Calculated properties

HSE06-D3(BJ)//r²SCAN+rVV10 with a CCSD(T) cluster correction predicts that the reaction SiCl4(g) + H* → SiCl3* + HCl(g) (exchange with a surface group; the two bonds swap partners) at a surface Si atom on hydrogen-covered (111) surface of silicon (calculated in a cell of 1.15 square nanometers) (remark: not checked against measurements) has a barrier height ΔE‡ referenced to the adsorbed reactant state of 2.98 eV, a TS energy relative to isolated reactants of 2.59 eV, a transition-state energy relative to the adsorbed products of 2.40 eV and an effective activation barrier E_eff (maximum height of any state above any preceding state, desorption included) of 2.98 eV.
r²SCAN+rVV10 gives a slab model of the orthorhombic Pca21 Hf0.5Zr0.5O2 (011) surface (free-standing, 8 cation layers) (polar axis c, Hf and Zr in alternate planes, at +1.5% biaxial strain, bare, faces named by its polarization as cut) (remark: not checked against measurements; the film left that phase as it relaxed, and what it became depends on the search; the k-mesh can miss a band edge) an ionisation energy of the positively polarised face of 6.26 eV, an ionization potential of the negatively polarized surface of 6.25 eV, an electron affinity of the positive polar surface of 2.00 eV, an E_ea (negatively polarised face) of 2.00 eV and a computed band gap (counting any surface states) of 4.26 eV.
dielectric-dependent range-separated hybrid r²SCAN predicts that Cr atom occupying the N lattice site of a freestanding h-BN single layer (remark: such values missed their lab check) has a transition level ε(+1/+2) measured from the VBM of 0.51 eV, a position of the +2/+1 defect transition level relative to E_vac of -7.34 eV, a transition level ε(0/+1) measured from the VBM of 2.97 eV, a position of the +1/0 defect transition level relative to E_vac of -4.87 eV, a transition level ε(-1/0) measured from the VBM of 5.97 eV and a position of the 0/-1 defect transition level relative to E_vac of -1.88 eV.
r2SCAN predicts that an O atom (bonded to 1 Ga and 3 Zn; 2.79 Å from the defect) at interstitial H (charge -1; as H on metal; nearest metals Ga at 1.6 Å, Ga at 2.1 Å, Zn at 2.9 Å, Ga at 3.2 Å and Ga at 3.2 Å) in amorphous In-Ga-Zn-O (In:Ga:Zn = 2:1:2) (remark: such values missed their lab check; a learned potential made the glass; usually not the lowest form at this charge) has a ¹⁷O quadrupolar coupling constant C_Q of 2.13 MHz and an asymmetry parameter η of the electric field gradient tensor of 0.86.
r2SCAN predicts that an O atom (bonded to 4 Zn; 3.80 Å from the defect) at interstitial H (charge +1; as a hydroxyl; nearest metals Ga at 2.3 Å, Zn at 2.6 Å, Ga at 2.7 Å, Zn at 2.9 Å and Zn at 3.1 Å) in amorphous ternary oxide containing gallium and zinc in a mole ratio of 1 to 5 (remark: not checked against measurements; a learned potential made the glass; without the cell's charged background, about 0.2 eV higher per unit of positive charge; with the core hole its sign may differ) has an O 1s binding energy shift without final-state effects, relative to the O average in the defect-free film of 0.13 eV and an O 1s binding energy shift in the initial-state approximation, relative to the same atom without the defect of 0.67 eV.
harmonic transition-state theory on RPBE//rev-vdW-DF2 predicts that the SiHCH2CHCH2* → SiCH2CHCH2* + H* step on the Si-terminated RhSi(011) slab (MnP prototype, axes b < a < c) (remark: the saddle has no imaginary mode on a rigid slab) has a lg(k_fwd/s⁻¹) at 200 °C of 11.4, a lg(k_fwd/s⁻¹) at 300 °C of 11.8, a lg(k_fwd/s⁻¹) at 400 °C of 12.1 and a log10 k_b (s⁻¹ per site, unit coverages) at 300 °C of 8.9.
r²SCAN+rVV10 gives SiMe3(OEt) adsorbed on amorphous SiO2 with 4.1 OH per nm² (not dissociated, surface concentration 0.69E14 cm-2) (remark: one small patch, and a learned potential made the glass; the surface is metastable, as it has a lower form) a shortest H···O hydrogen-bond distance (surface O-H donor) of 1.72 Å, a largest change in silicon-oxygen bond length on adsorption of 0.036 Å and a largest change in carbon-oxygen bond length on adsorption of 0.021 Å.
PBEsol (partly with r²SCAN force constants) + T-matrix and Boltzmann transport gives Mn on C's site in 3C-SiC (charge +2, 3 unpaired electrons, Mn relaxed off the site, like an interstitial beside a vacancy, no free-carrier scattering) (remark: the same calculation in r2SCAN missed its lab check on dopants that give free carriers; the defect's scattering is probably a little low; leaves out scattering by the defect's spin or reorientation; may not be converged in the phonon mesh; from a small supercell, whose images affect the defect strongly) a k_L (300 K, defect conc. 1e17 cm⁻³) of 480 W m⁻¹ K⁻¹, a phonon thermal conductivity at 300 K and a defect density of 1 × 10¹⁸ cm⁻³ of 456 W m⁻¹ K⁻¹, a phonon contribution to the thermal conductivity at 300 K with 1 × 10¹⁹ defects per cm³ of 338 W m⁻¹ K⁻¹ and a phononic thermal conductivity at 300 K with 1 × 10²⁰ defects per cubic centimeter of 155 W m⁻¹ K⁻¹.
harmonic transition-state theory on rev-vdW-DF2 predicts that the reaction SiCl2CH3* → SiClCH3* + Cl* on Si-terminated NbSi2(10-12) (remark: this method missed its lab check on barriers) has a lg(k_fwd/s⁻¹) at 200 °C of 11.0, a lg(k_fwd/s⁻¹) at 300 °C of 11.2, a lg(k_fwd/s⁻¹) at 400 °C of 11.4 and a log10 k_b (s⁻¹ per site, unit coverages) at 300 °C of 7.8.
r²SCAN+rVV10 gives tetragonal (P42/nmc) Hf0.25Zr0.75O2 with uncompensated vacancies on 6.25% of the O sites (stress-free, one quasi-random Zr24Hf8O60 cell) an effective coordination of Hf atoms of 6.5, a d_mean(Hf), bond length of 2.136 Å, an effective coordination of Zr atoms of 6.3, a d_mean(Zr), bond length of 2.155 Å, an effective coordination of O atoms of 3.4 and a d_mean(O), bond length of 2.150 Å.
transition-state theory on HSE06-D3(BJ)//r²SCAN+rVV10 predicts that HfCl4 adsorbed on a full inhibitor layer of acetylacetone (enol) (bound by Hacac + OH* → C5H7O2* + H2O; 2.0 per nm²) on a-TiO2 with a surface OH coverage of 4.1 per nm² (in-plane cell area 1.46 nm², pressure of the gas 10 Pa) (remark: not checked against measurements; one patch of a glass that a learned potential made; with estimated vibrations) has a log10 of the equilibrium fractional coverage by the intact molecule at 250 °C, ignoring reactions of 0.0.
rev-vdW-DF2//r²SCAN+rVV10 gives the reaction Sc* + 3 F* + 3 HBr(g) → Sc vacancy + ScBr3(g) + 3 HF(g) at a top Sc atom (originally bonded to 5 F) on ScF3(100) at its fivefold site (1.62 nm² cell) (remark: r2SCAN+rVV10 missed its lab check on which materials etch; the vacancy's form may be peculiar to r2SCAN+rVV10) a total reaction energy per atom removed of 5.51 eV.